Simulation summary

harmonic transition-state theory on optB88-vdW//rev-vdW-DF2 gives formation of TiF$_{3}$* and CH$_{4}$* from Ti(CH$_{3}$)F$_{3}$* and H* on Al-terminated γ-TiAl(110) (remark: the same calculation in rev-vdW-DF2 missed its lab check on barriers; a much lower path may exist) a log10 of the forward rate coefficient in s⁻¹ per surface site at 200 °C, for unit coverages of the reactants of -0.9, a log10 of the forward rate coefficient in s⁻¹ per surface site at 300 °C, for unit coverages of the reactants of 1.7, a log10 of the forward rate coefficient in s⁻¹ per surface site at 400 °C, for unit coverages of the reactants of 3.5 and a log10 of the backward rate constant in site⁻¹ s⁻¹ at 300 °C and unit coverages of 3.8.
harmonic transition-state theory on r2SCAN+rVV10//rev-vdW-DF2 gives CH$_{3}$CC* dissociation into CH$_{3}$C* and C* on Ir(111) (remark: the same calculation in rev-vdW-DF2 missed its lab check on barriers; the saddle has no imaginary mode on a rigid slab; the barrier may be too low, as DFT didn't follow the whole path) a lg(k$_{fwd}$/s⁻¹) at 200 °C of 5.4, a lg(k$_{fwd}$/s⁻¹) at 300 °C of 6.7, a lg(k$_{fwd}$/s⁻¹) at 400 °C of 7.6 and a log10 of the backward rate constant in site⁻¹ s⁻¹ at 300 °C and unit coverages of -0.3.